Calculations on the reaction Ir(MeCp)(cod)* → Ir(cyclo[CCH2CH2CHCHCH2CH2CH])(MeCp)* + H* on Ir(211) precovered with 5.5 H per nm² (1.82 nm² cell, cod: 1,5-cyclooctadiene) with optB88-vdW//rev-vdW-DF2 (remark: the same calculation in rev-vdW-DF2 missed its lab check on clean surfaces' barriers; the barrier may be far too high, as the path may not begin at the reactant's lowest pose; any barrier to entering the layer is left out) yield an energy of the activated complex relative to the reactant in the gas phase of -2.16 eV.

Calculations on the reaction Co(tmeda)Cl2* → Co(CH3N(CH2)CH2CH2N(CH3)CH3)Cl2* + H* on Co/Si-terminated CoSi(100) precovered with 2.6 N(CH3)2 per nm² (1.56 nm² cell, tmeda: tetramethylethylenediamine) with RPBE//rev-vdW-DF2 (remark: the barrier may be far too high, as the path may not begin at the reactant's lowest pose; any barrier to entering the layer is left out) yield an energy of the activated complex relative to the reactant in the gas phase of 2.94 eV.

Calculations on the splitting of surface-bound SiI$_{4}$ into surface-bound SiI$_{3}$ and one iodine adatom on the nickel/silicon-terminated (010) face of NiSi (b the shortest axis, c the longest) with optB88-vdW//rev-vdW-DF2 (remark: the same calculation in rev-vdW-DF2 missed its lab check; it probably has a faster way to split; an earlier saddle may be higher; a reactant or product has no intact minimum) yield an energy of the activated complex relative to the reactant in the gas phase of -2.72 eV.

With r²SCAN+rVV10//rev-vdW-DF2, we obtain for the reaction Rh(Me-amd)(CO)2* → Rh(Me-amd)(CO)* + CO* on Rh(111) precovered with 11.4 Al per nm² (1.57 nm² cell, Me-amd: N,N'-dimethylacetamidinate) (remark: the same calculation in rev-vdW-DF2 missed its lab check on clean surfaces' barriers; the layer has a lower arrangement that the search missed; the barrier may be far too high, as the path may not begin at the reactant's lowest pose; the surface itself rearranges; the search may have missed a lower arrangement of the layer; only an estimate, as no saddle converged; the slab's lower magnetic state isn't used) an energy of the activated complex relative to the reactant in the gas phase of -3.78 eV.

Calculations on the reaction Ru(dmbd)(CO)3* → Ru(dmbd)(CO)2* + CO* on Al-terminated RuAl(100) precovered with 1.2 dmbd per nm² (1.61 nm² cell, dmbd: 2,3-dimethylbutadiene) with rev-vdW-DF2 (remark: this method missed its lab check on clean surfaces' barriers; the barrier may be far too high, as the path may not begin at the reactant's lowest pose; the saddle has no imaginary mode on a rigid slab; any barrier to entering the layer is left out) yield an energy of the activated complex relative to the reactant in the gas phase of -0.39 eV.

Calculations on the reaction NiCp(NO)* → Ni(cyclo[CCHCHCHCH])(NO)* + H* on Si-terminated NiSi2(111) precovered with 5.2 CH3 per nm² (1.15 nm² cell) with RPBE//rev-vdW-DF2 yield an energy of the activated complex relative to the reactant in the gas phase of 2.12 eV.

Calculations on (CH$_{3}$)$_{3}$CNH$_{2}$(a) → CH$_{3}$C(CH$_{2}$)(CH$_{3}$)NH$_{2}$(a) + H(a) on Ru(0001) precovered with 1.3 2,3-dimethylbutadiene/nm² (1.59 nm² cell, dmbd: 2,3-dimethylbutadiene) with rev-vdW-DF2 (remark: this method missed its lab check on clean surfaces' barriers; any barrier to entering the layer is left out) yield an energy of the activated complex relative to the reactant in the gas phase of -0.62 eV.

With rev-vdW-DF2, we obtain for the reaction Si3H8* → SiH3SiH2* + SiH3* on Ni-terminated δ-Ni2Si(100) (axes b < a < c) precovered with 5.7 CO per nm² (1.05 nm² cell) (remark: this method missed its lab check on clean surfaces' barriers; the barrier may be too high, as the path starts above the reactants' lowest state) an energy of the activated complex relative to the reactant in the gas phase of -0.53 eV.

With r²SCAN+rVV10//rev-vdW-DF2, we obtain for the reaction Ti(CH3)Cl3* → TiCl3* + CH3* on Al-terminated Al3Ti(110) precovered with 10.7 C per nm² (1.4 nm² cell) (remark: the same calculation in rev-vdW-DF2 missed its lab check on clean surfaces' barriers; the layer has a lower arrangement that the search missed; the surface itself rearranges; counts from the reactant's rearranged layer; the top may be too high, as its layer is in a higher form than the reactant's; may include a further rebuilding of the surface; any barrier to entering the layer is left out) an energy of the activated complex relative to the reactant in the gas phase of -3.71 eV.

With rev-vdW-DF2, we obtain for SiH$_{2}$I$_{2}$* → SiHI$_{2}$* + H* on Br-precovered, Si-terminated tetragonal MoSi$_{2}$(112) (6.5 Br/nm²) (1.24 nm² cell) (remark: this method missed its lab check on clean surfaces' barriers; the layer has a lower arrangement that the search missed; the surface itself rearranges; the layer rearranges into a higher form than its reference, and a lower one may exist) an energy of the activated complex relative to the reactant in the gas phase of 1.10 eV.

Calculations on MoO$_{2}$I$_{2}$(ads) → MoOI$_{2}$(ads) + O(ads) on Mo(110) at a CO precoverage of 10.7 nm⁻² (1.12 nm² cell) with RPBE//rev-vdW-DF2 (remark: the saddle has no imaginary mode on a rigid slab) yield an energy of the activated complex relative to the reactant in the gas phase of 2.81 eV and an E$_{TS}$(covered) − E$_{TS}$(clean), both relative to the gas phase of 6.45 eV.

With optB88-vdW//rev-vdW-DF2, we obtain for the CoSi$_{2}$(110) surface reaction SiH$_{3}$N(C(CH$_{3}$)(NCH(CH$_{3}$)$_{2}$))(CH(CH$_{3}$)$_{2}$) → SiH$_{2}$N(C(CH$_{3}$)(NCH(CH$_{3}$)$_{2}$))(CH(CH$_{3}$)$_{2}$) + H (Co/Si termination, all species adsorbed) (remark: the same calculation in rev-vdW-DF2 missed its lab check; it probably has a faster way to split) an energy of the activated complex relative to the reactant in the gas phase of -0.32 eV.

With optB88-vdW//rev-vdW-DF2, we obtain for the reaction Cu(hfac)(cod)* → Cu(cyclo[CCH2CH2CHCHCH2CH2CH])(hfac)* + H* on Al-terminated θ-CuAl2(001) precovered with 1.6 hfac per nm² (1.83 nm² cell, cod: 1,5-cyclooctadiene, hfac: hexafluoroacetylacetonate) (remark: the same calculation in rev-vdW-DF2 missed its lab check on clean surfaces' barriers; the barrier may be far too high, as the path may not begin at the reactant's lowest pose; the surface itself rearranges; the layer rearranges into a higher form than its reference, and a lower one may exist) an energy of the activated complex relative to the reactant in the gas phase of -1.44 eV.

Calculations on the dissociation of adsorbed H$_{2}$O into adsorbed OH and H on the O-covered, Si-terminated Mo$_{3}$Si(110) surface (17.7 O nm⁻²) (1.35 nm² cell) with r²SCAN+rVV10//rev-vdW-DF2 (remark: the same calculation in rev-vdW-DF2 missed its lab check on clean surfaces' barriers; the layer has a lower arrangement that the search missed; the barrier may be far too high, as the path may not begin at the reactant's lowest pose; the surface itself rearranges; counts from the reactant's rearranged layer; the top may be too high, as its layer is in a higher form than the reactant's; may include a further rebuilding of the surface; only an estimate, as no saddle converged) yield an energy of the activated complex relative to the reactant in the gas phase of 0.95 eV and an E$_{TS}$(covered) − E$_{TS}$(clean), both relative to the gas phase of 0.63 eV.

With r²SCAN+rVV10//rev-vdW-DF2, we obtain for the reaction Ti(N(CH3)2)3(Cp)* → Ti(N(CH3)2)2(Cp)* + N(CH3)2* on Si-terminated C54-TiSi2(111) precovered with 13.2 H per nm² (1.82 nm² cell) (remark: the same calculation in rev-vdW-DF2 missed its lab check on clean surfaces' barriers; the surface itself rearranges; counts from the reactant's rearranged layer; the top may be too high, as its layer is in a higher form than the reactant's; the search may have missed a lower arrangement of the layer; may include a further rebuilding of the surface) an energy of the activated complex relative to the reactant in the gas phase of 0.19 eV.

Calculations on I loss from adsorbed AlI$_{3}$ to give AlI$_{2}$* and I* on the Al/Ir termination of IrAl(110) after preadsorption of 9.8 F atoms nm⁻² (1.02 nm² cell) with optB88-vdW//rev-vdW-DF2 (remark: the same calculation in rev-vdW-DF2 missed its lab check on clean surfaces' barriers; the layer has a lower arrangement that the search missed; the barrier may be too high, as the path starts above the reactants' lowest state; the saddle has no imaginary mode on a rigid slab; the surface itself rearranges; the layer rearranges into a higher form than its reference, and a lower one may exist; the search may have missed a lower arrangement of the layer; may include a further rebuilding of the surface) yield an energy of the activated complex relative to the reactant in the gas phase of -2.89 eV.

Calculations on SiH$_{3}$CH$_{3}$* → SiH$_{2}$CH$_{3}$* + H* over Si-terminated NbSi$_{2}$(10$\bar{1}$2) in the presence of 3.9 N(CH$_{3}$)$_{2}$ per nm² (1.53 nm² cell) with rev-vdW-DF2 (remark: this method missed its lab check on clean surfaces' barriers; the layer rearranges into a higher form than its reference, and a lower one may exist; any barrier to entering the layer is left out) yield an energy of the activated complex relative to the reactant in the gas phase of -0.06 eV.

Calculations on the reaction SiBrI3* → SiBrI2* + I* on Si-terminated HfSi(210) (axes b < c < a) with r²SCAN+rVV10//rev-vdW-DF2 (remark: the same calculation in rev-vdW-DF2 missed its lab check; it probably has a faster way to split; a reactant or product has no intact minimum) yield an energy of the activated complex relative to the reactant in the gas phase of -3.35 eV.

With RPBE//rev-vdW-DF2, we obtain for the elementary step AlCl3* → AlCl2* + Cl* on NiAl(110) (Al/Ni termination, PF3 precoverage 3.2 nm⁻²) (slab area 0.94 × 10⁻¹⁴ cm² per cell) an energy of the activated complex relative to the reactant in the gas phase of 0.59 eV and an E$_{TS}$(covered) − E$_{TS}$(clean), both relative to the gas phase of 0.91 eV.

With RPBE//rev-vdW-DF2, we obtain for the reaction SiHCl3* → SiHCl2* + Cl* on Si-terminated TaSi2(10-12) precovered with 15.7 F per nm² (1.53 nm² cell) (remark: the layer has a lower arrangement that the search missed; the surface itself rearranges; counts from the reactant's rearranged layer; the top may be too high, as its layer is in a higher form than the reactant's; the search may have missed a lower arrangement of the layer; may include a further rebuilding of the surface; further bonds break past the saddle) an energy of the activated complex relative to the reactant in the gas phase of 3.69 eV.

Calculations on Si$_{3}$H$_{8}$* scission to SiH$_{3}$SiHSiH$_{3}$* + H* on Si-terminated PtSi (011) (axis convention b < a < c) precovered by 5.1 F nm⁻² (1.58 nm² cell) with RPBE//rev-vdW-DF2 (remark: any barrier to entering the layer is left out) yield an energy of the activated complex relative to the reactant in the gas phase of 1.17 eV.

Calculations on the reaction TiCpCl3* → TiCpCl2* + Cl* on Al-terminated γ-TiAl(110) precovered with 6.6 H per nm² (1.37 nm² cell) with RPBE//rev-vdW-DF2 (remark: counts from the reactant's rearranged layer; the top may be too high, as its layer is in a higher form than the reactant's) yield an energy of the activated complex relative to the reactant in the gas phase of -0.52 eV.

Calculations on Al(CH$_{3}$)$_{3}$* → Al(CH$_{3}$)$_{2}$* + CH$_{3}$* on F-precovered, Al-terminated Al$_{3}$Ta(110) (15.1 F/nm²) (1.4 nm² cell) with r²SCAN+rVV10//rev-vdW-DF2 (remark: the same calculation in rev-vdW-DF2 missed its lab check on clean surfaces' barriers; the layer has a lower arrangement that the search missed; the surface itself rearranges; counts from the reactant's rearranged layer; the top may be too high, as its layer is in a higher form than the reactant's; the search may have missed a lower arrangement of the layer; may include a further rebuilding of the surface; the path may rise further; any barrier to entering the layer is left out; only an estimate, as no saddle converged) yield an energy of the activated complex relative to the reactant in the gas phase of -0.92 eV.

Calculations on WOF$_{4}$* → WOF$_{3}$* + F* on W-precovered, Si-terminated tetragonal WSi$_{2}$(112) (18.5 W/nm²) (1.24 nm² cell) with r²SCAN+rVV10//rev-vdW-DF2 (remark: the same calculation in rev-vdW-DF2 missed its lab check on clean surfaces' barriers; the layer is metastable; only an estimate, as no saddle converged) yield an energy of the activated complex relative to the reactant in the gas phase of -6.35 eV.

With rev-vdW-DF2, we obtain for the reaction SiH3N(CH3)2* → N(CH3)2* + SiH3* on Si-terminated MnP-type RhSi(011) (axes b < a < c) precovered with 3.8 PF3 per nm² (1.58 nm² cell) (remark: this method missed its lab check on clean surfaces' barriers; the barrier may be far too high, as the path may not begin at the reactant's lowest pose; only an estimate, as no saddle converged) an energy of the activated complex relative to the reactant in the gas phase of -0.48 eV and an E$_{TS}$(covered) − E$_{TS}$(clean), both relative to the gas phase of 0.58 eV.

Calculations on the reaction HI* → H* + I* on Ru/Si-terminated CsCl-type RuSi(110) precovered with 5.1 I per nm² (0.97 nm² cell) with rev-vdW-DF2 (remark: this method missed its lab check on clean surfaces' barriers; any barrier to entering the layer is left out) yield an energy of the activated complex relative to the reactant in the gas phase of -0.26 eV.